{"compound": "monoclinic Cu₂CdSnO₄", "space_group": "C2/m", "method": "MACE-MPA-0 (machine-learned potential)", "B0 [GPa]": 93}
{"compound": "monoclinic Bi₂BrI₅", "space_group": "Cm", "method": "PET-OMAD-S+D3(BJ) (machine-learned potential)", "B0 [GPa]": 16}